{"compound": "gas-phase dissociative ionization e⁻ + Bi(NMe2)2 → Bi(NMe2) + NMe2⁺ (rearranged) + 2 e⁻", "method": "ωB97M-V//ωB97X-D3(BJ)", "remark": "not checked against measurements; a ground state's spin is unsure", "thermochemical threshold E_th(0 K) [eV]": 7.19}
{"compound": "gas-phase dissociative electron attachment e⁻ + Hf(OMe)4(SMe2) → Hf(OMe)3(SMe2)⁻ (as loosely held pieces) + OCH3", "method": "B2GP-PLYP-D3(BJ)//ωB97X-D3(BJ)", "remark": "not checked against measurements", "thermochemical threshold E_th(0 K) [eV]": 4.99}
{"compound": "gas-phase dissociative ionization e⁻ + InCl2(hmds) → InCl(hmds) + Cl⁺ + 2 e⁻", "system": "hmds: bis(trimethylsilyl)amido", "method": "B2GP-PLYP-D3(BJ)//ωB97X-D3(BJ)", "remark": "not checked against measurements", "thermochemical threshold E_th(0 K) [eV]": 16.73}
{"compound": "gas-phase dissociative electron attachment e⁻ + LaCl2(OEt) → LaCl2 + OEt⁻", "method": "PBE0-D3(BJ)//ωB97X-D3(BJ)", "remark": "not checked against measurements", "thermochemical threshold E_th(0 K) [eV]": 3.30}
{"compound": "gas-phase dissociative ionization e⁻ + CoCp(C4H6) → Co(C4H6) + Cp⁺ + 2 e⁻", "system": "ligand: butadiene", "method": "ωB97M-V//ωB97X-D3(BJ)", "remark": "not checked against measurements; the double hybrid and the other functionals disagree; a ground state's spin is unsure", "thermochemical threshold E_th(0 K) [eV]": 12.17}
{"compound": "gas-phase dissociative ionization e⁻ + GaMe2(hmds) → GaMe2 + hmds⁺ (rearranged) + 2 e⁻", "system": "hmds: bis(trimethylsilyl)amido", "method": "B2GP-PLYP-D3(BJ)//ωB97X-D3(BJ)", "remark": "not checked against measurements", "thermochemical threshold E_th(0 K) [eV]": 9.84}
{"compound": "the gas-phase dissociative ionization e⁻ + MnCp(CO)2(N2) → Mn(CO)2(N2)⁺ + Cp + 2 e⁻", "method": "ωB97M-V//ωB97X-D3(BJ)", "thermochemical threshold E_th(0 K) [eV]": 10.25}
{"compound": "gas-phase dissociative ionization e⁻ + ScH(OiPr)2 → ScH(OiPr)⁺ + OiPr + 2 e⁻", "method": "ωB97M-V//ωB97X-D3(BJ)", "remark": "not checked against measurements", "thermochemical threshold E_th(0 K) [eV]": 11.03}